Computed values

compound, space group, case, method, mean atomic volume [A^3/atom]
Zr2Pt2GaSb, I-42d, uniaxial strain ε = +0.8% along [110], PET-OMAD-S (machine-learned potential), 20
MgAcGeBr, R-3m, -, HSE06+D3(BJ), 29